- O vacancy in the vicinity of the a-InGaZnO4/a-SiO2 interface (model no. 2), interface 2, depth 4.4 Å into a-InGaZnO4, CN(Ga) = 1, CN(In) = 1, CN(Zn) = 1: TASK (remark: one site in one model; one charge is only metastable; the glass itself may hold the carrier; the defect moves or rebonds away from this site; a nearby site is lower; a lower state of another sort isn't counted; not converged with the cell's size; a lower structure may be missing; the same calculation in HSE06 missed its lab check) +2/+1 trap level above the valence band edge of amorphous InGaZnO4 3.35 eV
- an O vacancy with added NH near the interface of amorphous Al2O3 on amorphous InGaZnO4, 0.7 Å into the amorphous InGaZnO4 from interface 2: HISS (remark: one site in one model; a metastable level in HSE06; the same calculation in HSE06 missed its lab check) +1/0 trap level above the valence band edge of amorphous InGaZnO4 1.27 eV